Q: What does DFT (PBEsol) give for Zn replacing Ga (ZnGa) (site 2 of 2) in As4Ga2In3Sb (R3m, no. 160) (1 in 8) (remark: doubtful)?
A: The energy of substitution is 0.3 eV.

Task: estimate the DFT (PBEsol) result for P replacing S (PS) in SZr (P4/nmm, no. 129) (1 in 16).
Answer: energy of substitution 0.5 eV

Task: estimate the SevenNet-0 (machine-learned potential) result for Zr substituting for Sc in ScRhAu2 (P4/mmm) (1 in 8).
Answer: energy of substitution 0.3 eV

Q: What does DFT (LDA) give for Fe replacing Co (FeCo) in CoSn2 (I4/mcm, no. 140) (1 in 8) (remark: doubtful: it includes the strain energy of another functional's geometry)?
A: The energy of substitution is 0.3 eV.